crystal & space group & case & functional & remark & ionization energy [eV] \\
\hline
Al5PAs4 & Imm2 & (100) surface, 6.0 Å film & LDA & - & 5.6 \\
WMoSe4 (tungsten molybdenum selenide) & #51 & 2D form, 4 layers & PBE+D3(BJ) & - & 4.9 \\
HfZrP2Cl2 & - & 2D form & HSE06@PBE & doubtful: the step to a band edge, which was taken from another method's bands, may not hold here & 6.2 \\
titanium trisulfide & #11 & 2D form, 1 layer & LDA & - & 5.5 \\
MgSnGe2O4 & - & 2D form & SCAN & doubtful & 5.5 \\
BiSbSeTe2 & #160 & 2D form, 2 layers & PBE+D3(BJ) & doubtful & 4.6 \\
HfSSe & #12 & 2D form, 5 layers & PBEsol & - & 5.8 \\
ferroelectric lithium niobate (11-20) & - & 5.1 Å film & PBEsol & - & 6.4 \\
SnGeS3 & P21/c & sheet, 2 layers & LDA & - & 5.7 \\
ullmannite-type PdSbS (001) & #198 & 12.5 Å film & PBE & - & 4.8 \\
Zn2SeTe & R3m & (11-20) surface, 4.2 Å film & PBE & - & 5.6 \\
zinc silicon nitride (11-20) & #160 & 6.1 Å film & PBE & - & 5.6 \\